Calculated properties

With r2SCAN+rVV10, we obtain for a free-standing (100) slab of antipolar orthorhombic (Pbca) ZrO2 with 6 cation layers (Miller indices referred to a 10.1 × 5.3 × 5.1 Å cell, clean surface) (remark: the same calculation in HSE06 missed its lab check; the k-mesh can miss a band edge) an ionisation energy I from bulk Ev (mean of top and bottom faces) of 7.77 eV.
Calculations on a free-standing (011) slab of antipolar orthorhombic (Pbca) HfO2 with 5 cation layers (Miller indices referred to a 10.0 × 5.2 × 5.0 Å cell, clean surface) with one-shot HSE06 on r2SCAN+rVV10 orbitals and geometries (remark: this method missed its lab check; it may have no barrier to the lower form; only metastable; the k-mesh can miss a band edge) yield an ionisation energy I from bulk Ev (mean of top and bottom faces) of 7.75 eV.
With r2SCAN+rVV10, we obtain for a free-standing (010) film of 6 cation layers cut from non-polar orthorhombic (Pbcn) Hf0.5Zr0.5O2 (indexed on a 4.9 × 5.7 × 5.2 Å cell, Hf and Zr in alternate planes, with 2 H2O taken up on each face per 26 Å² cell) (remark: not checked against measurements; it may have no barrier to the lower form; sensitive to the arrangement of H; only metastable; the k-mesh can miss a band edge) an ionization energy (IE) on the side with the higher vacuum energy of 6.66 eV, a surface ionization potential on the side where the vacuum level lies lower of 6.08 eV, an electron affinity χ on the side with the higher vacuum level of 1.83 eV, an electron affinity χ at the face with the lower vacuum level of 1.24 eV and a calculated band gap (counting any surface states) of 4.84 eV.